Calculations on ZnAlGe₅P₃ (Imm2) with r2SCAN yield a heat of formation of -0.21 eV/atom.
With r2SCAN+D4, we obtain for grumiplucite (Bi2HgS4) (C2/m) a heat of formation of -0.41 eV/atom.
Calculations on Sr₇LaPt₂ (R3̄m) with r2SCAN yield a heat of formation of -0.46 eV/atom.
With r2SCAN, we obtain for MgTi₃N₄ (R3̄m) a heat of formation of -1.76 eV/atom.